PbAg3Y3Si2 (#174) by PBE -> mixing energy relative to YAgPb and YAgSi in the P-62m structure 29.97 meV per atom